When the etch step (*Si)3Si• + PF5(g) → (*Si)3SiF + PF4(g) (the dangling bond taking F from PF5) on H-terminated Si(111) (one H per surface Si atom) (supercell cross-section 1.15 nm²) is calculated with r2SCAN+rVV10, the Si-F distance at the transition state (a bond that the reaction forms) is 2.16 Å, the F-P distance at the transition state (a bond that the reaction breaks) is 1.73 Å and the lower bound on the transition state's imaginary frequency is 414 cm-1. We ran r2SCAN ΔSCF on r2SCAN+rVV10 geometries on a surface Zn atom (bonded to 3 O, and to N of the adsorbate; 0.1 Å above the adsorbate-free surface's top heavy atom) beside the adsorbed product of the step SiMe3(NMe2) → SiMe3* + NMe2* on pristine (10-10)-oriented slab of wurtzite-phase ZnO (adsorption density 0.75 nm⁻²) (remark: its lab check passed, but had no case like this; its calibration, in a metal, may not carry over; the product may have lower forms) and found that its core-level Zn 2p3/2 binding energy (from the vacuum level of the adsorbate-free surface, calibrated to one measured line) is 1026.02 eV. When a single F adatom on one-layer MoS2 is calculated with HSE06+D3(BJ)//r2SCAN+rVV10 (remark: not checked against measurements), the adsorption energy from the free atom (negative if bound) is -1.128 eV. We ran scalar-relativistic Hartree-Fock on a system of two uncharged Ir atoms in free space (lowest-energy electronic solution found, vs. two non-interacting atoms) (remark: not checked against measurements) and found that its interaction energy (1 Å apart) is 311.0 eV. We ran transition-state theory on r2SCAN+rVV10 on the reaction [C4H9O3P]H* + MoCl5 → [C4H9O3P]MoCl4* + HCl at a full inhibitor layer of butylphosphonic acid (bound by BuPO3H2 + OH* → PC4H10O3* + H2O; 0.7 per nm²) on methylated a-SiO2 representing SiOCH, with surface densities of 2.8 nm⁻² for Si-CH3 and 1.4 nm⁻² for OH (1.45 nm² surface unit cell, gas-phase pressure of 10 Pa) (remark: not checked against measurements; a chelated product may be lower; one patch of a glass that a learned potential made; the slab may have a lower form; with estimated vibrations) and found that its log10 of the reverse rate constant in s⁻¹ (400 °C) is 11.2, its Arrhenius activation energy of desorption of the gaseous product (400 °C) is 0.44 eV, its log10 of the prefactor of desorption of the gaseous product in s⁻¹ (400 °C) is 13.8 and its log10 of the rate constant of desorption of the gaseous product in s⁻¹ (400 °C) is 10.5. When CHC(O)O* dissociation to CC(O)O* + H* at the (321) surface of molybdenum is calculated with harmonic transition-state theory on r2SCAN+rVV10//rev-vdW-DF2 (remark: the same calculation in rev-vdW-DF2 missed its lab check on barriers), the log10 of the forward rate constant in s⁻¹ (200 °C) is 9.5, the log10 of the forward rate constant in s⁻¹ (300 °C) is 10.2, the log10 of the forward rate constant in s⁻¹ (400 °C) is 10.7 and the log10 of the backward rate constant in s⁻¹ (300 °C, per site at unit coverages) is 3.8. We ran r2SCAN on HSE06 geometries on a H interstitial paired with a La atom occupying a Hf lattice site (H_i–La_Hf) in m-HfO2 (charge -1, spin 1/2, about C1 symmetry, nucleus: O with 4 Hf at 2.09 to 2.38 Å, 2.18 Å from the atom with the most spin) (remark: this charge is never the stable one; in a test radical the isotropic part was over 25% off the all-electron value) and found that its isotropic ¹⁷O hyperfine coupling a is -5.25 MHz and its axial ¹⁷O hyperfine coupling b (A∥ = a + 2b) is -5.78 MHz. When the reaction Ni(Cp)* + O* → Ni* + cyclo[CH(O)CHCHCHCH]* on Ni(111) is calculated with rev-vdW-DF2 (remark: this method missed its lab check; the path may rise further; only an estimate, as no saddle converged), the activation barrier from the separately adsorbed reactants is 1.51 eV. When the product complex in the Zr(SiH3)F3 + SiH3F silylation channel of the gas-phase ZrF4 + Si2H6 reaction (spin-zero state) is calculated with ωB97M-V//ωB97X-D3(BJ) (remark: not checked against measurements), the enthalpy at 298 K relative to the separated reactants is 57.0 kJ/mol. When gaseous Si(NMe2)2⁺ (doublet, cation of: bis(dimethylamido)silicon) is calculated with ωB97X-D3(BJ), the zero-point energy is 4.564 eV. When TiN in Fm-3m (triaxial tension, σ_1 = σ_2 = σ_3) is calculated with r2SCAN meta-GGA (remark: run without spin, though a magnetic state lies lower at the highest stress), the stiffness of the softest long-wavelength acoustic wave (at 4% mean linear strain) is 125.7 GPa. We ran r2SCAN+rVV10 on ZrO2 in the tetragonal P42/nmc phase with 6.25% silicon substitution on the cation sublattice (coherent with the (111) plane of the polar phase at +2% biaxial strain, in its own most stable orientation, one SQS supercell (Zr30Si2O64)) (remark: not checked against measurements; the tetragonal cell is distorted, and is tetragonal only on average) and found that its shortest edge of the pseudocubic cell is 5.077 Å, its middle edge of the pseudocubic cell is 5.142 Å and its longest edge of the pseudocubic cell is 5.232 Å.